Simulation summary

| compound | system | theory | remark | result |
|---|---|---|---|---|
| the gas-phase abstraction MoH2(EtCp)2 + OH → MoH2(cyclo[C(CH2CH2)CHCHCHCH])(EtCp) + H2O | - | ωB97M-V//ωB97X-D3(BJ) | this method missed its lab check on transition metals' reaction enthalpies | ΔH_rxn at 298 K -65.0 kJ/mol; ΔG_rxn (100 °C, 1 bar) -70.0 kJ/mol; ΔG_rxn (200 °C, 1 bar) -71.6 kJ/mol; ΔG_rxn (300 °C, 1 bar) -73.2 kJ/mol; ΔG_rxn (400 °C, 1 bar) -74.9 kJ/mol |
| gas-phase oxidative addition of HI to the rhodium complex Rh(hfac)(CO), yielding RhH(hfac)I(CO) | hfac: hexafluoroacetylacetonate | PW6B95-D3(BJ)//ωB97X-D3(BJ) | the same calculation in ωB97M-V missed its lab check on transition metals' reaction enthalpies | ΔH_rxn at 298 K -145.0 kJ/mol |
| the gas-phase protolysis Al(CH3)2Cl + PH3 → Al(CH3)(PH2)Cl + CH4 | - | PBE0-D3(BJ)//ωB97X-D3(BJ) | - | ΔH_rxn at 298 K -50.0 kJ/mol |
| the gas-phase protolysis RuO(OH)F3 + H2O → RuO(OH)2F2 + HF | - | PW6B95-D3(BJ)//ωB97X-D3(BJ) | the same calculation in ωB97M-V missed its lab check on transition metals' reaction enthalpies | ΔH_rxn at 298 K -30.5 kJ/mol |
| homogeneous gas-phase protolytic reaction between Ga(C₂H₅)₃ and CH₃CH₂OH producing Ga(CH₃CH₂O)(C₂H₅)₂ and C₂H₆ | - | CCSD(T)//ωB97X-D3(BJ) | - | ΔH_rxn at 298 K -94.5 kJ/mol |
| the gas-phase abstraction RhH(CO)4 + O → Rh(CO)4 + OH | - | PW6B95-D3(BJ)//ωB97X-D3(BJ) | the same calculation in ωB97M-V missed its lab check on transition metals' reaction enthalpies | ΔH_rxn at 298 K -153.2 kJ/mol |
| gas-phase protolysis Cu(P(CH3)3)(acac) + HCl → Cu(P(CH3)3)Cl + Hacac | Hacac: acetylacetone (enol), acac: acetylacetonate | r2SCAN-D4//ωB97X-D3(BJ) | the same calculation in ωB97M-V missed its lab check on transition metals' reaction enthalpies | ΔH_rxn at 298 K -41.2 kJ/mol |
| the gas-phase abstraction Ir(EtCp)(CO)2 + H → Ir(cyclo[C(CHCH3)CHCHCHCH])(CO)2 + H2 | - | ωB97M-V//ωB97X-D3(BJ) | this method missed its lab check on transition metals' reaction enthalpies | ΔH_rxn at 298 K -58.5 kJ/mol; ΔG_rxn (100 °C, 1 bar) -70.3 kJ/mol; ΔG_rxn (200 °C, 1 bar) -73.6 kJ/mol; ΔG_rxn (300 °C, 1 bar) -77.0 kJ/mol; ΔG_rxn (400 °C, 1 bar) -80.4 kJ/mol |